According to r2SCAN on HSE06 geometries, the H_{i}-H_{i} associate in beta-Si3N4 (charge -1, spin 1/2, about Cs symmetry, nucleus: N with 3 Si at 1.71 to 1.75 Å, 1.75 Å from the atom with the most spin, mean of 2 alike, the higher in isotropic coupling's size of 2 such) (remark: this charge is never the stable one) has a quadrupole coupling eQVzz/h of ¹⁴N of -2.09 MHz and a net spin on the atom (in its Voronoi cell) of 0.058 electrons.